## ordered Mg0.25Zn0.75Se0.5Te0.5 [Pmm2, no. 25]
PBEsol results
transverse speed of sound in a polycrystal: 2.047 km/s
elastic Debye temperature: 229.9 K

## Li2MgI4 [P-1]
PET-MAD-S 1.6 (machine-learned potential) results
transverse speed of sound in a polycrystal: 1.729 km/s
elastic Debye temperature: 182.7 K

## Co2 Si2 V1 [I4/mmm, no. 139], cell parameters taken from Co2ZrSi2
PBEsol results
transverse speed of sound in a polycrystal: 3.097 km/s
elastic Debye temperature: 435.6 K

## As1 Ir1 La1 P1 Ru1 [C222, no. 21]
PET-MAD-S 1.6 (machine-learned potential) results
transverse speed of sound in a polycrystal: 2.030 km/s
elastic Debye temperature: 255.4 K

## Co1 La1 Pt1 Si2 [P4/nmm, no. 129], cell parameters taken from LaIrPtSi2
PBEsol results
transverse speed of sound in a polycrystal: 2.559 km/s
elastic Debye temperature: 327.6 K

## Ga2 O8 Sb1 Ta1 [Cmmm, no. 65]
PBEsol results
transverse speed of sound in a polycrystal: 3.718 km/s
elastic Debye temperature: 556.7 K

## Ga4 Mn2 Sc1 [I4/mmm, no. 139]
r2SCAN results
transverse speed of sound in a polycrystal: 2.912 km/s
elastic Debye temperature: 383.2 K

## Mn1 Mo1 P2 [P63/mmc, no. 194]
PBEsol results
transverse speed of sound in a polycrystal: 4.415 km/s
elastic Debye temperature: 618.4 K

## Al1 Co1 Cu1 [P3m1, no. 156]
r2SCAN results
transverse speed of sound in a polycrystal: 3.373 km/s
elastic Debye temperature: 482.6 K

## Co3 Mn2 Si1 [P63/mmc, no. 194]
r2SCAN results
transverse speed of sound in a polycrystal: 3.413 km/s
elastic Debye temperature: 492.3 K

## FeSn2C6P6 [P-31m]
rVV10 results
transverse speed of sound in a polycrystal: 1.810 km/s
elastic Debye temperature: 216.0 K

## Al4 Co1 Ni2 [P4/mmm, no. 123]
r2SCAN results
transverse speed of sound in a polycrystal: 4.181 km/s
elastic Debye temperature: 586.1 K

## MgCdSe2 [Amm2], on the lattice of MgCdTe2
r2SCAN results
transverse speed of sound in a polycrystal: 1.738 km/s
elastic Debye temperature: 174.1 K

## Fe2 N1 Ni1 Zn1 [P4/mmm, no. 123]
PBEsol results
transverse speed of sound in a polycrystal: 3.451 km/s
elastic Debye temperature: 525.6 K

## Si1 Ti3 [Pm-3n, no. 223]
PBEsol results
remark: doubtful
transverse speed of sound in a polycrystal: 3.680 km/s
elastic Debye temperature: 495.5 K

## ordered In0.4Al0.6As0.8Sb0.2 [Imm2, no. 44]
PBEsol results
transverse speed of sound in a polycrystal: 2.605 km/s
elastic Debye temperature: 291.1 K